Simulation summary

Crystal	Space group	System	Theory	Result
LaY4LuO9	Cm	Cl substituting for O (next to 2 La and 3 Y), 1 in 27	r2SCAN meta-GGA	a-axis lattice constant 13.88 angstrom; unit-cell parameter b 3.567 angstrom; lattice parameter c 8.757 angstrom; avg. dopant–NN distance (5 neighbors) 2.790 angstrom; per-atom volume change ΔV/V0 1.579 %
ScRhNiZn	F-43m	Co(Ni), 1/8 substitution	r2SCAN meta-GGA	a-axis lattice constant 6.084 angstrom; avg. dopant–NN distance (8 neighbors) 2.617 angstrom; per-atom volume change ΔV/V0 -0.263 %